Calculated properties

Formula  Method  Shortest bond from adsorbate C to surface Cu [Å]  Longest C-C bond length within the adsorbate [Å]
Cu(111) with adsorbed cyclo-CCHCHCHCHCH  rev-vdW-DF2  1.98  1.43